Computed values

Within rev-vdW-DF2, MoO(N(CH3)2)* → MoO* + N(CH3)2* on the Mo(321) surface (remark: this method missed its lab check) is found to have a barrier height from the adsorbed reactant to the transition state of 0.65 eV.
Within optB88-vdW//rev-vdW-DF2, surface decomposition of CH2CH* to CH2C* + H* on the Al termination of Al3Ti(110) (remark: the same calculation in rev-vdW-DF2 missed its lab check) is found to have a barrier height from the adsorbed reactant to the transition state of 0.44 eV.
HCHO(a) → CH2(a) + O(a) on the Ru(10-15) facet was studied in rev-vdW-DF2 (remark: this method missed its lab check), where its barrier height from the adsorbed reactant to the transition state equals 0.74 eV and its ETS relative to the gas-phase reactant equals -1.08 eV.
SiF3CH3* ⟶ SiF2CH3* + F* at the Si-terminated (011) facet of RhSi (MnP structure type, lattice constants b < a < c) was studied in r²SCAN+rVV10//rev-vdW-DF2 (remark: the same calculation in rev-vdW-DF2 missed its lab check), where its barrier height from the adsorbed reactant to the transition state equals 0.74 eV and its ETS relative to the gas-phase reactant equals 0.35 eV.
CHC* dissociation to C2* and H* on the Mo/N termination of β-Mo2N(001) was studied in RPBE//rev-vdW-DF2, where its barrier height from the adsorbed reactant to the transition state equals 1.14 eV.
the reaction CH2NH* → CH2* + NH* on Ru/Si-terminated CsCl-type RuSi(110) was studied in r²SCAN+rVV10//rev-vdW-DF2 (remark: the same calculation in rev-vdW-DF2 missed its lab check), where its barrier height from the adsorbed reactant to the transition state equals 1.45 eV and its ETS relative to the gas-phase reactant equals 0.05 eV.
Within r²SCAN+rVV10//rev-vdW-DF2, the reaction Rh(acac)3* → Rh(CH3C(O)CC(CH3)O)(acac)2* + H* on Al/Rh-terminated RhAl(110) (acac: acetylacetonate) (remark: the same calculation in rev-vdW-DF2 missed its lab check) is found to have a barrier height from the adsorbed reactant to the transition state of 0.89 eV and an ETS relative to the gas-phase reactant of -0.49 eV.
AlCl2I* → AlClI* + Cl* on Al/Sc-terminated Al3Sc(111) was studied in r²SCAN+rVV10//rev-vdW-DF2 (remark: the same calculation in rev-vdW-DF2 missed its lab check), where its barrier height from the adsorbed reactant to the transition state equals 0.38 eV and its ETS relative to the gas-phase reactant equals -1.87 eV.